Within ωB97M-V//ωB97X-D3(BJ), the gas-phase reaction MoH2Cp2 + Si(NH2)4 → MoH(NHSi(NH2)3)Cp2 + H2 (second reactant: a molecular model of an amino group; surface modeled: silicon nitride) is found to have a Eckart tunneling factor at the highest transition state (100 °C) of 1.2, a Eckart tunneling factor at the highest transition state (200 °C) of 1.1, a Eckart tunneling factor at the highest transition state (300 °C) of 1.1 and a Eckart tunneling factor at the highest transition state (400 °C) of 1.1.
SiH₂I₂* → SiHI₂* + H* on O-precovered, Si-terminated Mo₃Si(110) (17.0 O/nm²) (slab area 1.35 × 10⁻¹⁴ cm² per cell) was studied in rev-vdW-DF2 (remark: this method missed its lab check on clean surfaces' barriers; the surface itself rearranges; the layer rearranges into a lower form than its reference; it may split as it lands; the layer has a lower arrangement that the search missed; the barrier may be too high, as the path starts above the reactants' lowest state; the saddle has no imaginary mode on a rigid slab; counts from the reactant's rearranged layer; the top may be too high, as its layer is in a higher form than the reactant's; the search may have missed a lower arrangement of the layer; may include a further rebuilding of the surface; the saddle is mainly another motion than the bond's breaking), where its activation barrier from the adsorbed reactant equals 1.36 eV.
Within r2SCAN+rVV10, a Si atom (in C4H12NSi; bonded to 2 H and N, and to O of the surface) of the adsorbed product of the step O-H* + SiH2(NEt2)2 → O-SiH2(NEt2)* + HNEt2 on hydroxylated bixbyite In2O3(111), with 3.4 bridging OH per nm² (coverage 0.56 per nm²) (remark: the product may have lower forms) is found to have a shortest bond length Si-H of 1.49 Å, a longest bond length Si-H of 1.50 Å, a bond length Si-N of 1.79 Å, a bond length Si-O (to the surface) of 1.59 Å and a height above the adsorbate-free surface's top heavy atom of 1.4 Å.
vacancy-mediated diffusion of substitutional S paired with a vacancy on the Rh sublattice along the Σ3 (112)[11̄0] symmetric tilt boundary of CsCl-type RhAl was studied in GGA-PBEsol (remark: not checked against measurements; a path might leave an antisite behind), where its migration barrier (along [11-1]) equals 4.03 eV, its migration barrier in the easiest direction minus the bulk's equals 0.32 eV and its migration barrier in the easiest direction minus the bulk's, plus the segregation energy equals -1.39 eV.
Ti(CH₃)Cl₃-then-Si₃H₈ thermal ALD of TiSi₂ on Si/Ti-terminated C54 TiSi₂(131) (a < b < c) (doses: 10 Pa for 2 s then 100 Pa for 10 s, with 5 s purges) was studied in a mean-field microkinetic model on r2SCAN+rVV10//rev-vdW-DF2 (worse than guessing on published processes) (remark: this model missed its lab check; growth from the precursor alone may be false; the model has no sink for the precursor's carbon, so any that stays limits growth; saturation is unsure, as dense layers rebuild the surface; no growth of TiSi2, with solid C favoured; that may be false, as this functional puts deposition too far uphill), where its net Si growth per cycle (300 °C) equals 0.00 atoms/nm², its net Ti growth per cycle (300 °C) equals 0.00 atoms/nm², its net Si growth per cycle (400 °C) equals 0.00 atoms/nm² and its net Ti growth per cycle (400 °C) equals 0.00 atoms/nm².
Within HSE, the O_N-O_N complex in wurtzite aluminum nitride (charge -1, spin 1/2, about C1 symmetry, nucleus: Al with 4 N at 1.87 to 1.90 Å, 3.2 Å from the atom with the most spin) (remark: this charge is never the stable one; the isotropic part lacks core polarization) is found to have a principal ²⁷Al hyperfine value (smallest in size) of 26.7 MHz, a principal ²⁷Al hyperfine value (middle in size) of 26.9 MHz and a principal ²⁷Al hyperfine value (largest in size) of 31.2 MHz.
An O atom (bonded to 1 In and 2 Ga; 3.68 Å from the defect) at an O vacancy holding one H (charge +1; as H on metal; the missing O was bonded to 1 In and 2 Ga; nearest metals Ga at 1.8 Å, Ga at 2.2 Å, In at 3.3 Å, In at 3.4 Å and Ga at 3.5 Å) in amorphous 1:2:1 indium-gallium-zinc oxide was studied in r²SCAN (remark: such values missed their lab check; a learned potential made the glass), where its quadrupole coupling C_Q of ¹⁷O equals 5.37 MHz and its field-gradient asymmetry η equals 0.79.
The band of the Mo-O stretch of OH bonded to Mo (mixed with the motion of the slab's own bonds; one mode per cell) at the reacting site after the step O-MoCl3(OH)* + H2O → O-MoCl2(OH)2* + HCl (earlier: MoCl5 binds at O-H and loses Cl as HCl, then H2O replaces the grafted group's Cl with OH, releasing HCl) on α-cristobalite SiO₂(101) surface with 4.9 single silanol groups per nm² (computational cell 1.6 nm² in area) was studied in GGA-PBEsol (remark: such values missed their lab check in r2SCAN+rVV10; the product may have lower forms; less sure, as it couples to atoms that were held), where its harmonic wavenumber equals 682 cm-1.
Within rev-vdW-DF2, an ordered monolayer of the carboxylic acid C7H6O2 (R-COOH → RCOO* + ½ H2, R = phenyl) on clean Ta-terminated θ-TaN(0001) (remark: this kind of calculation missed its lab check; at one density or more, a carboxylate has bent over, and binds through its carbon too; at one density or more, a packing with broken molecules is lower, so the layer may not last; at one density or more, a ring has leant over, and binds through its carbons) is found to have a packing density with the lowest energy per molecule (out of 3.36, 3.84 and 4.48) of 3.84 molecules/nm².
Within r2SCAN on r2SCAN+rVV10 geometries, a C atom (bonded to 3 H and C; one of 3 alike) of intact adsorbed GaEt3 on bare Ge(100) p(2×2) surface with tilted dimers (adsorbed at a surface density of 0.78 × 10¹⁴ per cm²) (remark: at best metastable, as a reacted form is lower) is found to have a Bader charge of C (ground state) of -0.01 e, a Bader charge of C (with the core hole, counting its charge) of -1.10 e, an adsorbate's gain of Bader electrons with the core hole (which overstates the charge transfer) of 0.16 and a range of the initial-state C 1s shifts over the like atoms (highest less lowest) of 0.34 eV.
Ge/Ti(0001) (single adatom) was studied in transition-state theory on RPBE (remark: the same calculation in r2SCAN+rVV10 missed its lab check on barriers; the prefactor is assumed, and may be tenfold off; only a scale, as the barrier is under 3 kT), where its rate per path of hopping in the easiest direction (400 °C) equals 1.3e+12 s⁻¹.
a free-standing (001) film of 6 cation layers cut from polar orthorhombic (Pca21) HfO2 (polar axis c, 1×2 cell, with 1 × (F⁻ added on the positive face and O replaced by F on the negative face) per 52 Å² cell) was studied in r2SCAN on r2SCAN+rVV10 geometries (remark: not checked against measurements), where its vacuum level at the polarization's positive face minus that at its negative face equals 0.44 eV.
The Siᵢ defect in ordered In₀.₅Al₀.₅P (P4̄m2, tetragonal) was studied in HSE (remark: a lower state may be missing; the guest may have taken a host atom's site; a charge may not be stable; this method missed its lab check), where its transition level above valence band (+4/+3) equals 0.19 eV and its transition level below conduction band (+4/+3) equals 2.08 eV.
Within RPBE on rescaled r2SCAN geometries, Cu2Al3 (P-3m1) (remark: not checked against measurements) is found to have a bulk ballistic conductance per area at 300 K (along [1-210]) of 0.608 ×10¹⁵ S/m².
Within DD-r2SCAN, F on O's site next to P on Si's site in ZrSiO4 (I41/amd) (in its lowest form at each charge) (remark: the pair may not be bound; not checked against measurements) is found to have a lowest principal value of the elastic dipole (positive if it expands the crystal) (charge +2, Fermi level at the valence band top) of -0.2 eV, a middle principal value of the elastic dipole (positive if it expands the crystal) (charge +2, Fermi level at the valence band top) of 0.1 eV and a highest principal value of the elastic dipole (positive if it expands the crystal) (charge +2, Fermi level at the valence band top) of 4.9 eV.
the transition state in the aqueous oxidation of the Ge-Ge bond of GeH(GeH3)2-GeH3 (a cluster model of germanium) by H2O2 with HF (3 further explicit waters, etchant at 1 mol/L, its parts already together, one-step oxidation; at this point: 2 Ge-O bonds form, Ge-Ge breaks, O-O breaks and H transfer) was studied in B3LYP-D4/C-PCM, where its Ge-Ge distance (bond to the leaving group) equals 2.599 Å, its magnitude of the imaginary frequency equals 702 cm-1, its Ge-O distance (forming bond) equals 2.418 Å and its angle between the forming bond and the bond to the leaving group equals 57 degrees.
γ-InSe (R3m) doped with P on 3.12% of the Se sites (5.3×10²⁰ cm⁻³) (bulk layered crystal, periodic array of neutral dopants, site beside 3 In (in its layer's lower half, along z), at the undoped r2SCAN+rVV10 lattice, site symmetry 3m) was studied in r2SCAN+rVV10 (remark: not checked against measurements; another form is close in energy, and other methods may prefer it), where its linear lattice strain per dopant density equals -4.34 Å³ and its calculated change in the band gap from the dopants' lattice strain alone equals -0.104 eV.
[TiF(OH)₄]⁻ + e⁻ ⇌ [TiF(OH)₄]²⁻ (aq) was studied in r2SCAN-D4/SMD//B3LYP-D4 with no outer waters and a literature proton hydration energy (remark: the same calculation in ωB97M-V/SMD missed its lab check; the method's mean absolute error on like measurements is 0.26 V), where its standard reduction potential vs SHE equals -2.15 V.
Within LAK on r2SCAN geometries, an O atom (bonded to 1 In and 2 Ga; 2.54 Å from the defect) at interstitial H (charge -1; as a hydroxyl; nearest metals Ga at 2.5 Å, Ga at 2.5 Å, Ga at 2.6 Å, Ga at 2.6 Å and Ga at 3.0 Å) in amorphous In-Ga-O with In:Ga = 1:5 (remark: such values missed their lab check; a learned potential made the glass; metals trap two of the electrons, and in HSE06 such forms are almost never as stable as charge +1; the sign means little, as η is near 1) is found to have a quadrupole coupling C_Q of ¹⁷O of -4.68 MHz.
The Sc_Al defect in platinum dialuminide (PtAl₂) (Fm3̄m, cubic) was studied in optB86b-vdW on r2SCAN geometries (remark: not checked against measurements), where its solution energy (against bulk Sc and bulk Al) equals -0.06 eV.
the F-transfer step from adsorbed BHF₂ to the Pt(111) surface, BHF₂* → BHF* + F* was studied in harmonic transition-state theory on RPBE//rev-vdW-DF2 (remark: only an estimate, as no saddle converged; further bonds break past the saddle), where its log10 of the forward rate constant in s⁻¹ (200 °C) equals -4.7, its log10 of the forward rate constant in s⁻¹ (300 °C) equals -1.7, its log10 of the forward rate constant in s⁻¹ (400 °C) equals 0.4 and its log10 of the reaction probability per collision from the gas (300 °C) equals -16.8.
The reaction Ni* + F* + CH3OH(g) → Ni(OCH3)* + HF(g) at a top Ni atom (originally bonded to 5 F) on NiF₂(110) (periodic surface cell, 1.20 nm² in area) was studied in RPBE//r2SCAN+rVV10 (remark: not checked against measurements), where its reaction energy of the ligand's uptake equals 0.20 eV.
Within HSE, Al on Zr's site next to Ga on Zr's site in monoclinic ZrO2 (P21/c) (in its lowest form at each charge) (remark: not checked against measurements) is found to have a lowest principal value of the elastic dipole (positive if it expands the crystal) (charge 0) of -13.1 eV, a middle principal value of the elastic dipole (positive if it expands the crystal) (charge 0) of -10.0 eV and a highest principal value of the elastic dipole (positive if it expands the crystal) (charge 0) of 1.0 eV.
Within GGA-PBEsol, the band of the B-B stretch of BH2 bonded to B (mixed with the skeletal bend at Si bonded to B and three Si; one mode per cell) at the reacting site after the step Si-H* + B2H6 → Si-B2H5* + H2 on Si(100)-(2×1), with one H on each dimer atom (1.2 nm² cell) (remark: not checked against measurements; the product may have lower forms; rough, from few k-points) is found to have an infrared intensity (per cell, summed over both in-plane directions) of 0.7 km/mol.